Simulation summary

PBEsol predicts that Gd4PSnTe2 (Cmmm) (ordered P2/m structure with 62% unlike-atom pairs) has a density of states within about 0.4 eV of the Fermi level of 1.677 states/eV per atom, a spin polarisation near the Fermi level of -77.17 %, a largest spin moment on one atom of 6.941 μB and an energy relative to the P2/m order with 46% unlike pairs of 26.43 meV/atom.
Experimentally, unstrained BiFeO3 (perovskite, R3c) has an ordered moment of 3.7 μB (for Fe, neutron diffraction). PBEsol gives R-phase BiFeO3 ([0001]–[11-20] shear strain: +1.8%) a hole mass (harmonic mean over directions) of 2.802 m_e, a largest spin moment on one atom of 3.519 μB, an energy relative to the unstrained cell of 0.442 meV/atom and a shear stress of 0.645 GPa.
r²SCAN predicts that high-temperature O5V3 (C2/c) (at a pressure of 7.5 GPa) has a longest distance from V to its first shell of neighbours of 2.126 Å and a change in volume of -3.129 %.
WC predicts that Ag3BiSe4 (Pc) (remark: doubtful: it includes the strain energy of another functional's geometry) has an energy of formation of 0.09 eV per atom.
HSE12s+SOC predicts that SrLi4Ge3 (P4/mmm) has a calculated band gap of 0.00 eV.
HSE06 gives RbScTe2 (P6_3/mmc) (remark: without LO-TO splitting) a top optical phonon of 252 cm⁻¹.
r²SCAN predicts that Al6AsBi2Ti15 (Fmmm) has a density of 5.634 g/cm³, a mean distance to the nearest neighbour of 2.782 Å, a lattice constant a of 5.710 Å, a lattice constant b of 16.55 Å, a lattice constant c of 17.13 Å and a mean distance from the Al site to its 12 nearest neighbours of 2.831 Å.
r²SCAN predicts that AuIn3P2Te2 (P-4m2) has a volume of 29.4 Å³ per atom.
PBEsol gives BiMn2Na3O6 (C2) (+2.25% biaxial strain parallel to (001), zero out-of-plane strain) a mean electron mass of 1.44 electron masses.
HSE06 predicts that BaCl4Sr (P4/mmm) (under biaxial strain of +0.8% in the (110) plane) has a volume of 31.2 Å³ per atom.
HISS gives AgCuMn4Pt2 (C222) a density of states within about 0.2 eV of the Fermi level of 0.276 states/eV per atom, a spin polarisation near the Fermi level of -0.47 % and a largest spin moment on one atom of 4.417 μB.
RS-DDH gives Co3IrSb4Ti4 (P-43m) an onset of strong absorption (10 per μm) of 1.924 eV, a reflectance at 589 nm of 57.67 %, a refractive index at 589 nm of 6.848, an extinction coefficient at 589 nm of 1.769, a refractive index at 193 nm of 1.669 and an extinction coefficient at 193 nm of 2.161.
r²SCAN gives NbNiSi3 (Cmmm) a volume of 14.2 Å³ per atom.
LDA predicts that full-Heusler AlFe2V (under biaxial strain of -0.5% in the (001) plane) has a density of states within about 0.2 eV of the Fermi level of 0.117 states/eV per atom, an energy relative to the unstrained cell of 0.902 meV/atom and a mean in-plane stress, positive in tension of -2.674 GPa.
r2SCAN-L gives CoO6PbRu (P312) (-2.25% [0001] uniaxial strain) a density of states within about 0.2 eV of the Fermi level of 0.347 states/eV per atom, a spin polarisation near the Fermi level of 68.57 % and a largest spin moment on one atom of 0.949 μB.
MACE-MPA-0 (machine-learned potential) gives Fe5Ta3 (R32) (remark: without LO-TO splitting) a top optical phonon of 192 cm⁻¹.